{"formula": "NaCl-type SrSe", "experiment": "band gap = 3.81 eV (NaCl type, single crystal, 2 K, indirect, X conduction band to Γ valence band)", "xc": "GW (G0W0 from LDA)", "computed band gap [eV]": 3.27}
{"formula": "cubic SrCl2", "case": "at p = 1 GPa", "experiment": "SrCl2 (Fm-3m) at ambient pressure: band gap = 7.5 eV", "xc": "GW (G0W0 from LDA)", "computed band gap [eV]": 7.79}
{"formula": "ScYGaN3", "sg": "P3m1", "case": "in the unit cell of ScInGaN3", "xc": "PBEsol", "computed band gap [eV]": 0.63}
{"formula": "LiMgAs", "sg": "F-43m", "xc": "LDA", "computed band gap [eV]": 1.63}
{"formula": "PdS", "sg": "P6_3/mmc", "case": "in the unit cell of NiS", "experiment": "PdS (P42/m): band gap = 1.6 eV (approximate, n-type)", "xc": "HSE06", "computed band gap [eV]": 0.00}
{"formula": "zinc-blende ZnS", "case": "at p = 5 GPa", "experiment": "ZnS (sphalerite, F-43m) at ambient pressure: band gap = 3.6 eV (at Γ)", "xc": "GW (G0W0 from PBE)", "computed band gap [eV]": 3.66}
{"formula": "ordered In0.25Al0.75P", "sg": "R3m", "xc": "B3LYP", "computed band gap [eV]": 2.48}
{"formula": "zinc-blende AlAs", "case": "uniaxial strain ε = +0.5% along [001]", "experiment": "unstrained AlAs (F-43m): band gap = 2.16 eV (approximate)", "xc": "PBE+D3", "remark": "doubtful", "computed band gap [eV]": 1.45}